Q: What does ωB97M-V//ωB97X-D3(BJ) give for gaseous HfCl3(py) (name: trichloro(pyridine)hafnium) (remark: not checked against measurements)?
A: The adiabatic electron affinity (the anion is rearranged) is 2.17 eV.

Q: What does ωB97M-V/SMD//B3LYP-D4 give for the cleavage of the Si(OH)2-Si backbond by F⁻ in water on an edge of the H-capped Si10 cage model of Si(100) (3 further explicit waters, etchant at 1 mol/L, associative path) (remark: this method missed its lab check)?
A: The gas-phase electronic part of the Gibbs energy barrier at 25 °C is -151.5 kJ/mol, the continuum solvation part of the Gibbs energy barrier at 25 °C is 109.6 kJ/mol, the zero-point part of the Gibbs energy barrier at 25 °C is 13.8 kJ/mol, the thermal enthalpy part of the Gibbs energy barrier at 25 °C is -3.4 kJ/mol and the entropic (-TΔS) part of the Gibbs energy barrier at 25 °C is 64.7 kJ/mol.

Q: What does r²SCAN+rVV10 give for C6H6 adsorbed on amorphous SiO2 with 4.1 OH per nm² (1.45 nm² cell) (remark: not checked against measurements; one patch of a glass that a learned potential made; the slab has a lower form)?
A: The molecular adsorption energy (negative if bound) is -0.66 eV.

Task: estimate the rev-vdW-DF2//r²SCAN+rVV10 result for the reaction HBr(g) → HBr(surface, split or whole) on pristine monoclinic HfO2(-111) slab after adding 3.1 HBr per nm² as adsorbate (1.31 nm² cell) (remark: not checked against measurements; a rebuilt layer, which a real surface needn't reach).
Answer: mean reaction energy (from zero up to this coverage) -1.80 eV and mean reaction energy (from 1.5 per nm² up to this coverage) -1.63 eV